At the r²SCAN+D3(BJ) level, CZGS in Ama2, #40 (remark: doubtful: it includes the strain energy of another functional's geometry) shows an energy difference ΔE with respect to the I-42m ordered configuration of 3.721 meV atom⁻¹.